As measured, TiS2 (1T, P-3m1) has a band gap of 0.17 eV. At the HSE06 level, TiS$_{2}$ (P2$_{1}$/c) shows a computed band gap of 0.88 eV.

According to MS2, AlTaPt$_{2}$ (Pmm2) (fixed MgTaPt$_{2}$ cell) has an electronic DOS in a window of about ±0.2 eV centered on the Fermi energy of 0.462 states/eV per atom and an average Fermi velocity of 4.550 10⁵ m/s.

According to HSE12s, Cu$_{3}$TaS$_{2}$Te$_{2}$ (Cmm2) (pressure: 4 GPa) has a computed E$_{g}$ (direct) of 2.155 eV.

According to r²SCAN, LaAu2Zn2B (P4/mmm) (remark: doubtful) has a c-axis resistivity–mean free path product of 34.23 10⁻¹⁶ Ω m².